{"formula": "vacancy-compensated Ba-doped Pca2₁ HfO2, Ba on 6.25% of cation sites and vacancies on 3.12% of O sites", "case": "biaxially strained (-2%) (111) film, one Hf30Ba2O62 special quasi-random supercell, monodomain state, direction 1 the long axis and direction 3 the polar axis, with P measured from fluorite", "xc": "PBEsol", "remark": "not checked against measurements", "piezoelectric constant d33,f of a clamped film (along its normal) [pm/V]": -19.92}